Computed values

| Compound | Symmetry | System | Method | Remark | Result | measured |
|---|---|---|---|---|---|---|
| ZnAgPd3 | C2/m, no. 12 | Li dopant on an Ag site (Li(Ag)), site fraction 1/6 | GGA-PBEsol | - | density of states within about 0.4 eV of the Fermi energy 0.482 states/eV per atom | - |
| silver arsenate | P-43n, no. 218 | Zn dopant on an Ag site (Zn(Ag)), site fraction 1/12 | r²SCAN | - | mean dopant–neighbour distance over the 4 closest atoms 1.983 Å; volumetric strain based on volume per atom -0.897 % | - |
| NbHf2Ge | P4/mmm, no. 123 | neutral Hf-on-Ge antisite defect (Hf(Ge)), 32-atom host supercell, chemical potentials taken from the elemental phases | MACE-MPA-0 (machine-learned potential) | - | energy of formation 2.09 eV | - |
| Be4SiGe3P2Sb2As4 | P1, no. 1 | - | SOGGA11 | doubtful: it includes the strain energy of another functional's geometry | formation enthalpy -0.14 eV/atom | - |
| PdV2 | P4/nmm, no. 129 | (100) facet, thickness t = 7.4 Å | PBEsol+DMFT | - | largest screened d-shell local moment in the paramagnetic phase 1.937 μB; max. d-shell μ_inst 2.636 μB | - |
| ZnGaAlSe3Te | P1 | - | DD-r²SCANH | - | theoretical maximum gap around the Fermi energy 2.974 eV; theoretical energy separation between the highest filled and lowest empty states 2.974 eV | - |
| Cd2Hg2SSe3 | P3m1 | (11-20) surface, 8.6 Å film | HISS | - | theoretical smallest direct gap 2.289 eV | - |
| WNb2Si6 | C222, no. 21 | neutral Nb-site vacancy (V(Nb)), 36-atom host supercell, chemical potentials taken from the elemental phases | GGA-PBEsol | - | energy of formation 3.58 eV | - |
| TiIrGe | Pnma | (010) surface, 7.9 Å film | PET-MAD-S 1.6 (machine-learned potential) | - | surface energy σ 2.14 J/m2 | - |
| Ta3V2Mo3 | Immm | - | vdW-DF3-opt1 | doubtful: it includes the strain energy of another functional's geometry | formation enthalpy -0.13 eV/atom | - |
| TiTl2Cl2Br4 | C2/m, no. 12 | (110) facet, thickness t = 11.5 Å | HSE | - | surface energy σ 0.03 J/m2 | - |
| BiAu3Sr2 | Fmmm, no. 69 | neutral Au-site vacancy (V(Au)) (site 1 of 2), 36-atom host supercell, chemical potentials taken from the elemental phases | BEEF-vdW | doubtful: it includes the strain energy of another functional's geometry | energy of formation 0.77 eV | - |
| Li3LaAt6 | C2 | neutral Li vacancy (site 2 of 3), 30-atom cell | r²SCAN | - | avg. 1NN radial relaxation around the defect (+ outward, − inward) 0.047 Å; largest atomic shift in the host crystal 0.079 Å | - |
| B-tantalum pentoxide | - | (001) facet, thickness t = 13.4 Å | GGA-PBEsol | - | conduction band minimum below the vacuum level 5.76 eV | Ta2O5 (phase not stated): electron affinity 3.3 eV |
| PdCsO6I | P312, no. 149 | neutral Kr interstitial (Kr(i)), 27-atom host supercell, chemical potentials taken from the elemental phases | MACE-MPA-0 (machine-learned potential) | - | energy of formation 1.65 eV | - |
| Ag6Ni3Sb2 | C2/m, no. 12 | - | BEEF-vdW | doubtful: it includes the strain energy of another functional's geometry | formation enthalpy 0.19 eV/atom | - |
| CuNi5 | P4/mmm, no. 123 | (110) facet, thickness t = 5.2 Å | r²SCAN+rVV10 | doubtful: it includes the strain energy of another functional's geometry | surface energy σ 2.77 J/m2 | - |
| SnPd2Ca | P6_3/mmc, no. 194 | (10-10) facet, thickness t = 11.8 Å | SevenNet-0 (machine-learned potential) | - | surface energy σ 0.96 J/m2 | - |
| ordered Si0.75Ge0.25S2 | P1, no. 1 | - | HSE06+D3(BJ) | - | theoretical band gap Eg 3.71 eV | - |
| CuTiZr2 | P4/mmm, no. 123 | (110) facet, thickness t = 6.5 Å | r²SCAN+D3(BJ)-ATM | - | density of states within about 0.2 eV of the Fermi energy 1.374 states/eV per atom | - |
| Cu3Rh3S8 | R-3m, no. 166 | P dopant on a S site (P(S)) (next to 1 Cu and 3 Rh), x_P = 12.5% | GGA-PBEsol | - | density of states within about 0.4 eV of the Fermi energy 0.662 states/eV per atom | - |
| Co3FeN4 | P-43m, no. 215 | - | GGA-PBEsol | doubtful: the cell and its end members may not have kept one structure | energy relative to the composition-weighted average of CoN and FeN in their F-43m forms -16.44 meV/atom | - |
| Rb2MnCu2Te4 | C2/m | (001) surface, 9.6 Å film | r²SCAN | - | surface energy σ 0.18 J/m2 | - |
| TlLi2I2Cl | I-42m, no. 121 | - | GGA-PBEsol | - | formation enthalpy -1.25 eV/atom | - |